Simulation summary

Task: estimate the HSE06 result for CoNiGeSi$_3$ [R3m] (remark: without LO-TO splitting).
Answer: highest phonon wavenumber at q = 0 (without LO–TO splitting) 387 1/cm

Task: estimate the HSE06 result for Ga$_3$Al$_2$AsSb$_4$ [Imm2] (+0.75% strain applied along the [010] axis) (remark: without LO-TO splitting).
Answer: highest phonon wavenumber at q = 0 (without LO–TO splitting) 348 1/cm

Task: estimate the PET-OMAD-S (machine-learned potential) result for Cd$_2$Al [Cmmm] (at the lattice parameters of Zn$_2$Al) (remark: without LO-TO splitting).
Answer: highest phonon wavenumber at q = 0 (without LO–TO splitting) 333 1/cm

Task: estimate the PBEsol result for NaIn2GaI4 [P2/m] (remark: without LO-TO splitting).
Answer: highest phonon wavenumber at q = 0 (without LO–TO splitting) 130 1/cm

Task: estimate the MACE-MPA-0 (machine-learned potential) result for BaYZn$_4$ [Immm] (remark: doubtful: it relaxed to a cell whose proportions differ from the given one's by over 8%; without LO-TO splitting).
Answer: highest phonon wavenumber at q = 0 (without LO–TO splitting) 141 1/cm

Task: estimate the r²SCAN result for InGaY$_2$N$_4$ [R3m] (+3.6% strain along [11$\bar{2}$0], no Poisson relaxation) (remark: without LO-TO splitting).
Answer: highest phonon wavenumber at q = 0 (without LO–TO splitting) 641 1/cm

Q: What does r²SCAN give for MgCd2WO6 [R3] (remark: without LO-TO splitting)?
A: The highest phonon wavenumber at q = 0 (without LO–TO splitting) is 818 1/cm.

Task: estimate the r²SCAN result for InAlBSb3 [Cm] (remark: without LO-TO splitting).
Answer: highest phonon wavenumber at q = 0 (without LO–TO splitting) 536 1/cm